{"formula": "ZrTiSe", "sg": "P4/nmm", "xc": "r²SCAN", "CIE L*": 75, "colour parameter a*": -2, "yellowness (b*)": 5, "chroma (C*_ab)": 5}
{"formula": "Mg5In6Bi", "sg": "Immm", "xc": "r²SCAN", "formation energy per atom [eV per atom]": -0.1}
{"formula": "YMnFeSi₂", "sg": "I4̄m2, #119", "xc": "r²SCAN", "V/N [Å^3/atom]": 16}
{"formula": "PdAu₆", "sg": "R3̄m, #166", "xc": "r²SCAN", "remark": "elastically unstable", "calculated density [g/cm^3]": 17.7}
{"formula": "Zr3N2", "sg": "P-3m1", "xc": "r²SCAN", "ħω_p [eV]": 3.48, "√⟨v_F²⟩ [×10⁵ m/s]": 3.65, "interconnect figure of merit ρλ [×10⁻¹⁶ Ω m²]": 15.6, "minimum plasma frequency [eV]": 3.40, "maximum plasma energy ħω_p [eV]": 3.63, "ρ_0λ along the best axis [×10⁻¹⁶ Ω m²]": 14.1}
{"formula": "Ca2Ga2Sn", "sg": "Cmmm", "case": "119Sn Mössbauer spectrum", "xc": "r²SCAN", "Sn isomer shift δ (vs. CaSnO₃ or SnO₂) [mm/s]": 2.13, "quadrupolar splitting for Sn [mm/s]": 2.17, "electric field gradient V_zz at Sn [×10²¹ V/m²]": -26.1, "(V_xx − V_yy)/V_zz at the Sn site": 0.12}
{"formula": "MgIn2O4", "sg": "P4122", "xc": "r²SCAN", "Bader volume averaged over Mg sites [Å³]": 4.6, "Bader volume averaged over In sites [Å³]": 13.1, "Bader volume averaged over O sites [Å³]": 14.2}
{"formula": "Co₃Ni", "sg": "Cmmm, #65", "xc": "r2SCAN+SOC", "magneto-crystalline anisotropy energy density K_MCA [MJ/m³]": 0.27, "anisotropy energy E_ani [meV per magnetic atom]": 0.018, "μ₀H_a [T]": 0.40, "dimensionless magnetic hardness (κ)": 0.34, "upper bound on (BH)_max [kJ/m³]": 411, "spin magnetization μ₀M [T]": 1.70}